Calculated properties

Calculations on the ZrNi<sub>2</sub>In<sub>5</sub> (100) surface in I4/mmm (thickness t = 4.3 Å) with SevenNet-l3i5 (machine-learned potential) yield a γ<sub>surf</sub> of 0.7 J/m^2.
Calculations on the TiTaMo<sub>3</sub> (010) surface in Fmm2 (thickness t = 4.5 Å) with EAM (force field) yield a γ<sub>surf</sub> of 2.0 J/m^2.
With PBEsol, we obtain for the RuNi<sub>4</sub> (001) surface in Immm (thickness t = 6.2 Å) a γ<sub>surf</sub> of 2.5 J/m^2.
Calculations on the (110) surface of Pt4CuGa in C2/m (10.8 Å film) with SevenNet-0 (machine-learned potential) yield a γ<sub>surf</sub> of 1.4 J/m^2.
Calculations on the TiPdNiSn (110) surface in F-43m (thickness t = 6.6 Å) with r²SCAN+rVV10 yield a γ<sub>surf</sub> of 1.7 J/m^2.
With HSE06, we obtain for the Ru<sub>4</sub>Ir<sub>4</sub>Ni (001) surface in I4/mmm (thickness t = 3.8 Å) (remark: doubtful: it includes the strain energy of another functional's geometry) a γ<sub>surf</sub> of 3.2 J/m^2.
With HSE06, we obtain for the CaRhGeSi<sub>2</sub> (100) surface in I4mm (thickness t = 4.2 Å) (remark: doubtful: it includes the strain energy of another functional's geometry) a γ<sub>surf</sub> of 1.1 J/m^2.
Calculations on the (100) surface of Ti4MoN4 in I4/m (13.2 Å film) with PBEsol yield a γ<sub>surf</sub> of 2.5 J/m^2.
Calculations on the Mg<sub>2</sub>Pd (100) surface in I4/mcm (thickness t = 12.6 Å) with HSE06 (remark: doubtful: it includes the strain energy of another functional's geometry) yield a γ<sub>surf</sub> of 1.3 J/m^2.
Calculations on the (11-20) surface of LaNi2In in R-3m (8.8 Å film) with MS-PBEl (remark: doubtful: it includes the strain energy of another functional's geometry) yield a γ<sub>surf</sub> of 1.2 J/m^2.
With WC, we obtain for the (11-20) surface of La3P2 in R-3m (6.2 Å film) (remark: doubtful: it includes the strain energy of another functional's geometry) a γ<sub>surf</sub> of 1.1 J/m^2.
With EAM (force field), we obtain for the Co<sub>3</sub>PdNi (010) surface in Cmcm (thickness t = 11.2 Å) a γ<sub>surf</sub> of 2.0 J/m^2.
Calculations on the Ta<sub>2</sub>NiGe (010) surface in P2<sub>1</sub>/m (thickness t = 7.2 Å) with HISS+SOC (remark: doubtful: it includes the strain energy of another functional's geometry) yield a γ<sub>surf</sub> of 2.9 J/m^2.
With r2SCAN, we obtain for the AcOH (110) surface in F-43m (thickness t = 6.2 Å) a γ<sub>surf</sub> of 0.8 J/m^2.
Calculations on the W<sub>4</sub>Ni<sub>3</sub> (010) surface in Cm (thickness t = 5.3 Å) with r2SCAN (remark: doubtful: the cells may differ in a second way, such as a distortion that only some of them made, so their differences needn't come from the stated change) yield a γ<sub>surf</sub> of 2.7 J/m^2.
With r2SCAN, we obtain for a (001) slab of celestine (strontium sulphate) in Pnma (thickness t = 6.9 Å) a γ<sub>surf</sub> of 0.5 J/m^2.
Calculations on the Rh<sub>3</sub>Ga (311) surface in Pm-3m (thickness t = 11.4 Å) with PET-OMat-S (machine-learned potential) yield a γ<sub>surf</sub> of 1.8 J/m^2.
With PET-OMAD-S (machine-learned potential), we obtain for the Ti<sub>2</sub>WAl (110) surface in Fm-3m (thickness t = 6.7 Å) a γ<sub>surf</sub> of 2.2 J/m^2.
Calculations on the (100) surface of MgNi2Si2 in I4/mmm (7.6 Å film) with r²SCAN+rVV10 yield a γ<sub>surf</sub> of 1.7 J/m^2.
Calculations on the Ti<sub>2</sub>AgAl<sub>3</sub> (11-20) surface in P3m1 (thickness t = 5.8 Å) with r2SCAN yield a γ<sub>surf</sub> of 1.4 J/m^2.
With MACE-MPA-0 (machine-learned potential), we obtain for the NbNiSn (110) surface in F-43m (thickness t = 6.3 Å) a γ<sub>surf</sub> of 1.6 J/m^2.
With HISS, we obtain for the (10-10) surface of Zr6GeBi2 in P-62m (19.8 Å film) (remark: doubtful: it includes the strain energy of another functional's geometry) a γ<sub>surf</sub> of 1.4 J/m^2.
With SOGGA, we obtain for the ordered Sr<sub>1.5</sub>Ca<sub>0.5</sub>Zn (110) surface in P4mm (thickness t = 5.4 Å) (remark: doubtful: it includes the strain energy of another functional's geometry) a γ<sub>surf</sub> of 0.5 J/m^2.
With r2SCAN, we obtain for the NiRhF<sub>6</sub> (10-10) surface in R-3 (thickness t = 4.3 Å) a γ<sub>surf</sub> of 0.8 J/m^2.
With PBEsol, we obtain for the Ti<sub>2</sub>Ru<sub>3</sub>Ga (10-10) surface in P-3m1 (thickness t = 3.7 Å) a γ<sub>surf</sub> of 2.8 J/m^2.
With SevenNet-0 (machine-learned potential), we obtain for the ordered Li<sub>3</sub>As<sub>0.5</sub>Sb<sub>0.5</sub> (11-20) surface in P-6m2 (thickness t = 9.0 Å) a γ<sub>surf</sub> of 0.5 J/m^2.
Calculations on the Sr<sub>5</sub>Mg (10-10) surface in P-62m (thickness t = 6.1 Å) with r2SCAN yield a γ<sub>surf</sub> of 0.4 J/m^2.
Calculations on the ordered In<sub>0.6</sub>Al<sub>0.4</sub>P (010) surface in Cm (thickness t = 8.1 Å) with HSEsol (remark: doubtful: it includes the strain energy of another functional's geometry) yield a γ<sub>surf</sub> of 0.8 J/m^2.
Calculations on the cubic dimagnesium germanide (111) surface (thickness t = 11.0 Å) with PBEsol+D3(BJ) (remark: doubtful: it includes the strain energy of another functional's geometry) yield a γ<sub>surf</sub> of 0.9 J/m^2.
Calculations on the Ta<sub>6</sub>CrRu (100) surface in I4/mmm (thickness t = 8.9 Å) with r2SCAN yield a γ<sub>surf</sub> of 2.9 J/m^2.
Calculations on the (100) surface of Ga2AlAs3 in C2 (12.0 Å film) with HSE06 yield a γ<sub>surf</sub> of 0.8 J/m^2.
Calculations on the La<sub>3</sub>Pt<sub>2</sub>In<sub>3</sub> (10-10) surface in P-62m (thickness t = 13.5 Å) with r2SCAN yield a γ<sub>surf</sub> of 1.1 J/m^2.